When the (01-12) surface of BiZr2O2 in P-3m1 is calculated with r2SCAN+rVV10 (remark: perhaps lowered by a distortion), the E$_{surf}$ is 0.92 J/m^2.

When the (112) surface of Fe3Co4Ge in P4/mmm is calculated with r2SCAN, the E$_{surf}$ is 2.34 J/m^2.